First-principles data

Formula & System & Functional & Remark & Result \\
\hline
amorphous 4:1:1 indium-gallium-zinc oxide & O atom (bonded to 4 In; 3.39 Å from the defect) at interstitial H (charge -1; as H on metal; nearest metals In at 1.9 Å, In at 2.0 Å, Ga at 2.8 Å, In at 3.0 Å and In at 3.1 Å) & DFT (r2SCAN) & such values missed their lab check; a learned potential made the glass; usually not the lowest form at this charge & nuclear quadrupole coupling constant C_Q of ¹⁷O 2.05 MHz; η$_Q$ 0.53 \\
bare Ir(111) & C atom (in C14H17Ru; bonded to H, 2 C and Ru; one of 7 alike) of the adsorbed product of the step Ru(EtCp)2 → C14H17Ru* + H* (Ru(EtCp)2 dissociates at a C-H bond of an ethyl's CH3), coverage 0.98 per nm² & r²SCAN ΔSCF on r²SCAN+rVV10 geometries & not checked against measurements; the product may have lower forms & initial-state part of the C 1s shift (relative to C bonded to H, 2 C and Ru in gaseous Ru(EtCp)2, 1.43, 1.43 and 2.18 Å from its heavy neighbours, after adding the adsorbate-free surface's work function) 1.98 eV \\